DFT results

transition-state theory on optB88-vdW//r²SCAN+rVV10 run on methylated a-SiO2 (SiOCH model) with 2.8 Si-CH3 and 1.4 OH per nm², H2O adsorbed on a full inhibitor layer of (dimethylamino)trimethylsilane (bound by SiMe3(NMe2) + H* → SiC3H9* + C2H7N; 0.7 per nm²), supercell area of 1.45 nm² (remark: r2SCAN+rVV10 missed its lab check on layers' densities and losses; one patch of a glass that a learned potential made; the slab may have a lower form) finished: Arrhenius activation energy of molecular desorption at 250 °C = 0.23 eV, log10 of the rate coefficient for molecular desorption in s⁻¹ at 150 °C = 11.6, log10 of the rate coefficient for molecular desorption in s⁻¹ at 250 °C = 12.2, log10 of the rate coefficient for molecular desorption in s⁻¹ at 350 °C = 12.5, log10 of the rate coefficient for molecular desorption in s⁻¹ at 450 °C = 12.8